{"compound": "C4H8CuN2O6", "space_group": "P21/c, #14", "method": "r²SCAN+U+rVV10", "hull distance [meV per atom]": 151, "crystallographic density D_x [g cm⁻³]": 1.88}
{"compound": "C15H17ClN2O", "space_group": "P-1, #2", "method": "r²SCAN with spin–orbit coupling", "spin-splitting energy ΔE (VB) [meV]": 0.00, "coefficient α of the SOC-induced valence-band spin splitting [eV Å]": 0.00, "CB spin splitting [meV]": 0.00, "conduction-band spin-splitting constant α [eV Å]": 0.00}
{"compound": "YbNi4Au intermetallic", "space_group": "F-43m, #216", "method": "r²SCAN", "magnitude of m_s(Yb) with SOC [Bohr magnetons]": 0.33, "magnitude of m_s(Ni) with SOC [Bohr magnetons]": 0.46, "net spin moment with SOC [μB per formula unit]": 1.90}
{"compound": "magnesium thallium phosphide (MgTlP)", "space_group": "R-3m, #166", "method": "r²SCAN+rVV10", "electric field gradient V_zz at Mg [×10²¹ V/m²]": 0.52, "η_Q(Mg)": 0.00, "magnitude of C_Q(Mg) [MHz]": 2.51, "highest zero-field quadrupole resonance frequency of the Mg nuclei [MHz]": 0.753, "electric field gradient V_zz at Tl [×10²¹ V/m²]": -7.54, "η_Q(Tl)": 0.00}
{"compound": "copper aluminum silicide (CuAl6Si2)", "space_group": "P-62m, #189", "method": "r²SCAN", "formation energy from the elements [eV/atom]": 0.05}
{"compound": "Co2CuGa3", "space_group": "P4/mmm", "method": "r²SCAN", "3d-projected electron count per Co site in the occupied bands": 8.0, "centroid of the occupied Co 3d PDOS (E_F = 0) [eV]": -1.78, "3d-projected electron count per Cu site in the occupied bands": 9.7, "centroid of the occupied Cu 3d PDOS (E_F = 0) [eV]": -3.93, "4s-projected electron count per Ga site in the occupied bands": 1.1, "centroid of the occupied Ga 4s PDOS (E_F = 0) [eV]": -7.77}
{"compound": "C6H12CoN8O8", "space_group": "P-1, #2", "method": "HSE", "calculated electronic band gap [eV]": 3.80}
{"compound": "Ge2SiF8", "space_group": "C2/m, #12", "method": "r²SCAN+rVV10", "formation energy from the elements [eV/atom]": -2.72}